Computed values

orthorhombic PtSi, indium dopant on a silicon site, 12.5% In-doped
functional: DFT (PBEsol)
DOS near EF (about ±0.4 eV): 0.223 states/eV per atom